compound  system  method  remark  ¹⁷O quadrupolar coupling constant C_Q [MHz]
InGaZnO₄ in a low-density amorphous state at 5.24 g/cm³  O atom (bonded to 1 In, 1 Ga and 1 Zn; 3.94 Å from the defect) at an O vacancy (charge +2; the missing O was bonded to 1 In and 2 Zn; nearest metals Zn at 2.2 Å, In at 2.4 Å, Zn at 3.0 Å, Ga at 3.1 Å and Ga at 3.2 Å)  LAK on r2SCAN geometries  such values missed their lab check; a learned potential made the glass  3.89